Simulation summary

PBEsol gives randomly placed Ar atoms on Ta sites in Ta (No. 229) (3.0 for every 100 atomic sites of the perfect crystal) (remark: many defects may have changed form on relaxing) a typical distance from Ar to the nearest Ar of 4.82 Å, a typical distance from Ar to the nearest Ta of 2.59 Å and a typical distance from Ta to the nearest Ta of 2.79 Å.